compound	symmetry	system	theory	remark	result
gallium nitride	-	missing Ga atom adjacent to a Sc substitutional on Ga (v_Ga–Sc_Ga), overall spin moment 3 μB when the defect charge is 0, 2 μB when it is -1	HISS	the spin is unsure; such values missed their lab check	emission linewidth at 0 K for electron capture by the 0 charge state 0.43 eV; free-to-bound emission linewidth at 0 K (hole capture in charge state -1) 0.40 eV
monoclinic HfO2	P21/c	interstitial Hf, net spin 0 μB at charge +4 and 1 μB at charge +3	r²SCAN	such values missed their lab check	emission linewidth at 0 K for electron capture by the +4 charge state 0.47 eV
silicon	-	N at an interstitial site (N_i), M_tot = 1 μ_B at q = 0, M_tot = 0 μ_B at q = -1, metastable state at q = 0	DD-r2SCAN	such values missed their lab check	emission linewidth at 0 K for electron capture by the 0 charge state 0.11 eV; free-to-bound emission linewidth at 0 K (hole capture in charge state -1) 0.08 eV
β-silicon nitride	-	Os substitutional on Si (Os_Si), overall spin moment 0 μB when the defect charge is 0, 1 μB when it is -1	r²SCAN	such values missed their lab check	free-to-bound emission linewidth at 0 K (hole capture in charge state -1) 0.51 eV
4H-silicon carbide	-	missing C atom adjacent to a Ga substitutional on Si (v_C–Ga_Si), at the h site of Si and the k site of C, spin moment 0 μB in charge state +1 and 1 μB in charge state 0	HSE06	such values missed their lab check	emission linewidth at 0 K for electron capture by the +1 charge state 0.36 eV; free-to-bound emission linewidth at 0 K (hole capture in charge state 0) 0.40 eV